Calculated properties

* Ag3 In1 Sr4 (space group Pmm2, #25): r2SCAN meta-GGA volume-normalised absorption cross-section of a small spherical particle in water over 400–700 nm 43 μm²/μm³, volume-normalised absorption cross-section of a small spherical particle in water over 700–1350 nm 6.6 μm²/μm³
* Li2AgScF6 (space group R3): r2SCAN meta-GGA formation energy per atom -3.2 eV atom⁻¹
* Ga3 Hf2 Ru1 (space group P63/mmc, #194): r2SCAN meta-GGA PDOS(EF) of hafnium 5d orbitals per eV per atom of Hf 1.06, PDOS(EF) of ruthenium 4d orbitals per eV per atom of Ru 0.83, PDOS(EF) of gallium 4s orbitals per eV per atom of Ga 0.015, PDOS(EF) of gallium 4p orbitals per eV per atom of Ga 0.12
* Sn5PSe4 (space group I4/mmm): r2SCAN+rVV10 density of states at the Fermi energy including spin-orbit interaction 0.27 per eV per atom